Simulation summary

[HSE06] La4Pt3Ni (Pmm2, no. 25), gold incorporated on the nickel sublattice (AuNi), 1 in 4 (remark: doubtful: the average over energy may be far from the value at the Fermi level itself, and can even change the other way): electronic density of states near the Fermi level (within about 0.4 eV) = 0.648 states/eV per atom
[HSE06] CoPtGe2 (P2_1/m, no. 11), neutral cobalt on the platinum site (CoPt), 32-atom cell: electronic density of states near the Fermi level (within about 0.4 eV) = 0.204 states/eV per atom
[PBEsol] rocksalt GaTe (Fm-3m, no. 225), (001) face, 17.4 Å film: electronic density of states near the Fermi level (within about 0.2 eV) = 0.410 states/eV per atom
[PBEsol+DMFT] CoAsS (Pmn21): largest long-lived d-shell local moment in the paramagnetic state = 0.000 Bohr magnetons, largest instantaneous d-shell magnetic moment = 1.313 Bohr magnetons
[r2SCAN] Hg2ZnSe3 (P3m1, no. 156), (11-20) face, 6.3 Å film: valence band maximum below the vacuum level = 5.68 eV
[PBEsol+SOC] Ba4NiSbO8 (P2/m, no. 10), lutetium incorporated on the barium sublattice (LuBa) (site 2 of 2), 1 in 8: net spin magnetization integrated over the cell = 2.999 Bohr magnetons, maximum spin magnetic moment on a single atom = 1.160 Bohr magnetons, maximum on-site orbital magnetic moment (absolute value) = 0.102 Bohr magnetons
[SevenNet-l3i5 (machine-learned potential)] Au4Al (I4/m, no. 87), neutral hydrogen in an interstitial position (H_i), 25-atom cell, Au-rich: defect formation energy = 0.61 eV
[r2SCAN] YScN2 (C2, no. 5), neutral vacant scandium site (VSc) (site 3 of 3), 36-atom cell: average displacement of first-nearest-neighbor atoms away from the defect site = 0.227 Å, max. displacement of host atoms = 0.258 Å
[PET-OMat-S (machine-learned potential)] Fe4CoAl (P4/mmm, no. 123), neutral vacant iron site (VFe) (14-fold site), 24-atom cell, from the pure elements: defect formation energy = 1.18 eV
[SevenNet-l3i5 (machine-learned potential)] CsRb2BiF6 (R3, no. 146), neutral vacant fluorine site (VF) (site 2 of 2), 40-atom cell, from the pure elements: defect formation energy = 4.05 eV
[HISS] Ru3NiAl4 (I4/mmm, no. 139), neutral ruthenium on the nickel site (RuNi), 32-atom cell: electronic density of states near the Fermi level (within about 0.4 eV) = 0.356 states/eV per atom
[HSE06] Sc5SiS4 (I4/m, no. 87): E_form = -1.83 eV atom⁻¹
[rMS-RPBEl] CuBC4N4 (P-43m, no. 215), ruthenium incorporated on the copper sublattice (RuCu), 1 in 4: net spin magnetization integrated over the cell = 3 Bohr magnetons, maximum spin magnetic moment on a single atom = 2.180 Bohr magnetons
[OFR2] In10Sn4Bi (I4/m), Ag substituting for In (8-fold site), 1 in 20 (remark: doubtful: it includes the strain energy of another functional's geometry): energy of substitution = 0.11 eV
[HSE06+D3(BJ)] PtNiS4 (P-1, no. 2): calculated E_gap = 0.00 eV
[PBEsol+D3] Cd2ZnSe3 (Imm2, no. 44), copper incorporated on the cadmium sublattice (CuCd), 1 in 10 (remark: doubtful: it includes the strain energy of another functional's geometry): energy of substitution = 1.68 eV
[PBEsol+D3] Cs2BaCdAs2 (P-4m2, no. 115): average volume per atom = 35.7 Å³ per atom
[PBEsol] Ni6InSn (P-6m2, no. 187), neutral carbon in an interstitial position (C_i), 24-atom cell, from the pure elements: defect formation energy = -0.05 eV
[HSE06] Co2TlSe2 (I4/mmm, no. 139), (101) face, 3.6 Å film: calculated E_gap = 0.00 eV
[r2SCAN+rVV10] La2Ni2Ga (Cmmm, no. 65), neutral vacant lanthanum site (VLa), 30-atom cell, from the pure elements: defect formation energy = 3.32 eV
[WC] NiAu4 (I4/m, no. 87), (110) face, 13.4 Å film: calculated E_gap = 0.00 eV
[r2SCAN] InAl4P2As3 (Cm), (010) surface, 8.0 Å film: conduction band minimum below the vacuum level = 4.08 eV
[PBEsol] GeSbTe3 (C2/m): electronic density of states near the Fermi level (within about 0.4 eV) = 0.386 states/eV per atom
[PBEsol] D019 MoCo3, (0001) face, 6.0 Å film: surface energy σ = 3.01 J m⁻²